DFT results

We ran HSE06 on Mg replacing Hf neighboring W replacing Hf (Mg(Hf)–W(Hf)) in monoclinic HfO2 (P2_1/c) (charge +1, spin 1/2, about C1 symmetry, nucleus: Hf with 7 O at 2.03 to 2.21 Å, 2.17 Å from the atom with the most spin) (remark: this charge is never the stable one; the isotropic part lacks core polarization) and found that its principal ¹⁷⁷Hf hyperfine value (smallest in size) is -17.5 MHz, its principal ¹⁷⁷Hf hyperfine value (middle in size) is -18.2 MHz and its principal ¹⁷⁷Hf hyperfine value (largest in size) is -20.5 MHz.
When C replacing O neighboring Y replacing Zr (C(O)–Y(Zr)) in HfZrO4 (Pc) (polar orthorhombic phase, Hf and Zr in alternate (001) planes, charge 0, spin 1/2, on the O site with 2 Hf and 1 Zr at a mean 2.11 Å, about C1 symmetry, nucleus: Hf with 6 O at 2.05 to 2.24 Å and 1 C at 2.17 Å, 2.17 Å from the atom with the most spin) is calculated with HSE06 (remark: this charge is never the stable one; the isotropic part lacks core polarization), the principal ¹⁷⁷Hf hyperfine value (smallest in size) is -13.5 MHz, the principal ¹⁷⁷Hf hyperfine value (middle in size) is -13.6 MHz and the principal ¹⁷⁷Hf hyperfine value (largest in size) is -15.4 MHz.